DFT results

Fe4Co4SiGe3 (Pm) / vdW-DF-cx (remark: doubtful: it includes the strain energy of another functional's geometry) / formation energy: -0.17 eV/atom
Ga2Al3N5 (C2/m) / LDA (remark: doubtful: it includes the strain energy of another functional's geometry) / formation energy: -1.11 eV/atom
Zr4AuAs (P4/mcc) / SevenNet-0 (machine-learned potential) / formation energy: -0.62 eV/atom
FrRb4H5 (Immm) / PET-MAD-S 1.6 (machine-learned potential) / formation energy: -0.20 eV/atom